Calculated properties

formula	space group	functional	result	experimental value
rhodium monoboride	P-6m2, No. 187	DFT (r2SCAN)	density 9.10 g/cm³; energy above competing phases 153 meV/atom; cohesive energy 6.10 eV/atom; states at Fermi level 0.35 per eV per atom	-
O'3-sodium nickel dioxide	-	r²SCAN+U	density 4.80 g/cm³	density = 4.72 g/cm³ (monoclinic low-temperature form)
monoclinic aluminum orthoniobate	-	DFT (r2SCAN)	density 4.31 g/cm³; energy above competing phases 51 meV/atom; cohesive energy 6.60 eV/atom	-
NaFeO2	Pna21	r²SCAN+U	density 3.39 g/cm³; energy above competing phases -52 meV/atom	density = 3.36 g/cm³ (β, orthorhombic, calculated from X-ray cell)
Sr16V12O39	P1, No. 1	r²SCAN+U	density 5.25 g/cm³; energy above competing phases -1 meV/atom; states at Fermi level 0.03 per eV per atom	-
NbVO5	Pnma, No. 62	DFT (r2SCAN)	density 3.22 g/cm³; energy above competing phases -41 meV/atom; cohesive energy 6.31 eV/atom	-
C36 HfZn2	-	DFT (r2SCAN)	density 10.62 g/cm³; energy above competing phases -44 meV/atom; cohesive energy 3.39 eV/atom; states at Fermi level 0.40 per eV per atom	-
ZnCo2O3(O2)	C2/m, No. 12	DFT (r2SCAN)	density 5.45 g/cm³; energy above competing phases 170 meV/atom; cohesive energy 4.29 eV/atom	-